formula	space group	method	nearest neighbours (Ru–O) [Å]	nearest neighbours (Ga–O) [Å]	nearest neighbours (Ac–O) [Å]
AcGaRuO6 (actinium gallium ruthenium oxide)	P-31c, trigonal	r²SCAN	1.91	1.97	2.53